First-principles data

crystal	space group	functional	formation energy from the elements [eV atom⁻¹]
Ni2CrS4	Imma	DFT-r2SCAN	-0.68
BaZnBi2	I4/mmm	r2SCAN+rVV10	-0.62
KTbPdO3	C2/m	DFT-r2SCAN	-2.23
Ga16Ge8SeS7	I-4	r2SCANh	-0.39
LiSbO3	Pnna	DFT-r2SCAN	-1.85
ThNi3B	Imma	r2SCAN+rVV10	-0.49
Ba2HgO3	R-3m	DFT-r2SCAN	-2.10
Cu4GaAl7O16	P2/m	r2SCAN+U	-2.50